DFT results

| compound | space group | method | remark | volume [Å³ per atom] |
|---|---|---|---|---|
| SrCaCu2O4 | I4/mmm | N12 | - | 12.3 |
| Sr3Au2Pb4 | C2/m | HSE06 | - | 30.8 |
| Pd3Cd4 | Immm | r2SCAN | - | 17.6 |
| La2Co2GeSi | P4mm | MACE-MPA-0 (machine-learned potential) | - | 20.3 |
| AlBAs2 | R3m | PBEsol | - | 18.0 |
| Al6SbPAs4 | Cm | PET-OMAD-S (machine-learned potential) | - | 23.4 |
| Rh5Zn | P4/mmm | PBEsol | - | 13.4 |
| Ti6IrNi | Pm-3 | r2SCAN | - | 15.3 |
| VSn2S6 | R-3 | rVV10 | - | 21.8 |
| Cs3KAu2P2 | Pm | HSE06 | - | 34.2 |
| YAgSSe | R-3m | PBEsol | - | 22.3 |
| Mg4Ni2PdCu | C2/m | MACE-MPA-0 (machine-learned potential) | - | 15.1 |
| NiCu2 | P-3m1 | PBEsol | - | 10.9 |
| CuCNSe | R3m | PBEsol | - | 19.1 |
| Ba4Ru4As3P | I4mm | PBEsol | - | 27.3 |
| V3Ni2 | Fmmm | SOGGA | - | 11.7 |
| Ru4FeAl5 | P4/mmm | r2SCAN | doubtful | 13.2 |
| A15 V3As | Pm-3n | PBEsol | - | 12.8 |
| Pd4Cu3Al2 | P-3m1 | r2SCAN | - | 13.4 |
| SnPtTe4 | P-1 | r²SCAN+rVV10 | - | 29.1 |
| MoCo2Cu | I4/mmm | SevenNet-l3i5 (machine-learned potential) | - | 12.1 |
| TiMoPd | P4/nmm | HSE06 | - | 15.4 |
| KCaBrI2 | P21/m | PBEsol | - | 40.0 |
| NbRhP | Pnma | HSE06 | - | 14.0 |
| Ba2HfSe4 | I4/mmm | PBEsol | - | 30.1 |
| W3Mo2S5Se5 | Cm | MACE-MPA-0+D3(BJ) (machine-learned potential) | - | 18.9 |
| IrCu | P4/nmm | PBEsol | - | 12.8 |
| Ag2AlInSe4 | C2 | PBEsol | - | 25.7 |
| La2Ni2Ag | P4/mbm | PBEsol | - | 20.7 |
| TaNbMoCr | F-43m | PBEsol | - | 15.4 |
| Sr5Se4Te | I4/m | HSE06 | - | 32.2 |
| Zr2Pt2GaBi | I-42d | PBEsol | - | 20.9 |